Calculated properties

HSE06+MBD-FI (on r2SCAN+rVV10's structures) gives NaSnP (space group P6$_{3}$mc) (scheme: MBD-FI, parts: layers) (remark: unreliable with an alkali metal) a HSE06 exfoliation energy per unit area with many-body dispersion (MBD-FI) of 77.7 meV Å⁻².
HSE06+MBD-FI (on r2SCAN+D4's structures) gives CdP$_{2}$O$_{6}$N$_{2}$H$_{6}$ (space group P-3) (scheme: MBD-FI, parts: layers) a HSE06 exfoliation energy per unit area with many-body dispersion (MBD-FI) of 111.4 meV Å⁻².
HSE06+MBD-FI (on r2SCAN+rVV10's structures) predicts that bismuth disulfide (space group C2/m) (scheme: MBD-FI, parts: layers) has a HSE06 exfoliation energy per unit area with many-body dispersion (MBD-FI) of 20.2 meV Å⁻².